{"compound": "insertion reaction CrO₂Cl₂ + SiCl₂ → CrO₂(SiCl₃)Cl in the gas phase", "method": "ωB97X-D3(BJ)", "remark": "a species has a lower, rearranged form", "net atomic charge of Cr in the product from Hirshfeld population analysis [e]": 0.58, "net atomic charge of Si in the product from Hirshfeld population analysis [e]": 0.26}